Simulation summary

T2-Mo₅B₂Si, under 10 GPa
functional: DFT-r2SCAN
volume change: -3.224 %